Simulation summary

Crystal, Space group, System, Method, Remark, Result
HfO2, Pca21, "vacancy-assisted diffusion of substitutional nitrogen on oxygen sites, path: the lowest for long-range travel along one line, charge +1", PBEsol, a rival form or path lies close; not checked against measurements, migration volume (positive if pressure raises the barrier) 1.2 Å³; slope of the migration barrier with tensile biaxial strain in the (001) plane -256 meV/%; slope of the migration barrier with tensile strain under uniaxial stress along [100] -67 meV/%
Zn-atom interstitial in amorphous SiCN:H film material with hydrogen concentration of 21 at.%, -, "total cell charge 0, mean over cells of the lowest-energy site", PBEsol on r2SCAN geometries, not checked against measurements; the glass is a bond-switching model; the guest binds to a flaw of the glass in some cells, solution energy (against bulk Zn) 0.02 eV; solution energy (against a free Zn atom) -1.56 eV
gas-phase ion-pair formation e⁻ + MgEt2 → MgEt⁺ + C2H5⁻ + e⁻, -, -, r2SCAN-D4//ωB97X-D3(BJ), not checked against measurements, thermochemical threshold energy at 0 K 9.00 eV
amorphous 2:3:1 indium-gallium-zinc oxide, -, "Ga atom (bonded to 4 O at 1.83 to 1.93 Å), defect-free, melt-quenched sample 2", LAK on r2SCAN geometries, such values missed their lab check; a learned potential made the glass, quadrupole coupling C_Q of ⁷¹Ga -24.8 MHz
the reaction CH2CHCH2* → CH2CHCH* + H* on Co(0001), -, -, optB88-vdW//rev-vdW-DF2, not checked against measurements, reaction energy (each species adsorbed separately) 0.04 eV
W5Si3, I4/mcm, substitutional W on the Si sublattice paired with a single Si vacancy, RPBE, not checked against measurements, binding energy (positive if they attract) (Si vacancy and W on Si's site) 0.00 eV
alpha-quartz SiO2, P3221, "P on Si's site next to interstitial O, charge 0, spin 1/2, about C2 symmetry, nucleus: Si with 4 O at 1.61 to 1.62 Å, 3.2 Å from the atom with the most spin, mean of 2 alike", PBEsol on HSE06 geometries, the isotropic part lacks core polarization, isotropic ²⁹Si hyperfine coupling a 4.96 MHz; axial ²⁹Si hyperfine coupling b (A∥ = a + 2b) -0.54 MHz
"HNMe2 adsorbed on Ru(0001), with a full layer of H in fcc hollows", -, "non-dissociative adsorption, θ = 0.99 nm⁻²", vdW-DF2, not checked against measurements, adsorption energy (negative if bound) -0.47 eV
amorphous InGaZnO4 of low density (4.75 g/cm³), -, "Zn atom (neighbours O at 1.89, 1.92, 2.00 and 2.05 Å; nearest metal Ga at 2.99 Å), defect-free, quenched sample 5", r2SCAN ΔSCF, not checked against measurements; a learned potential made the glass, core-level Zn 2p binding-energy shift (relative to its element's mean in the defect-free film) -0.20 eV
gas-phase reaction Zn(C2H5)2 + HCOOH → Zn(C2H5)(HCOO) + C2H6, -, -, ωB97X-D3(BJ), -, Zn-O distance (new bond in the first product) 2.06 Å; Zn-O Mayer bond order (new bond in the first product) 0.89; Hirshfeld charge on the Zn in the first product 0.55 e; H-C distance (new bond in the second product) 1.10 Å; H-C Mayer bond order (new bond in the second product) 0.98
amorphous Al2O3 surface with an OH density of 7.2 nm⁻², -, "reaction O-H* + RuCpEt(CO)2 → O-RuEt(CO)2* + CpH (RuCpEt(CO)2 = dicarbonyl(cyclopentadienyl)(ethyl)ruthenium), 1.11 nm² supercell, gas pressure 10 Pa", transition-state theory on ωB97M-V//r2SCAN+rVV10, r2SCAN+rVV10 missed its lab check on sticking probabilities; a higher saddle may lie on the way; includes a surface proton's move; one patch of a glass that a learned potential made; the slab has a lower form, Arrhenius activation energy of the reaction from the adsorbed state (250 °C) 1.51 eV; log10 of the rate constant of the reaction from the adsorbed state in s⁻¹ (250 °C) -1.8
amorphous 3:1:2 indium-gallium-zinc oxide, -, "In atom (bonded to 6 O at 2.14 to 2.31 Å), defect-free, melt-quenched sample 1", LAK on r2SCAN geometries, "such values missed their lab check, which had only other elements; a learned potential made the glass", quadrupole coupling C_Q of ¹¹⁵In 140 MHz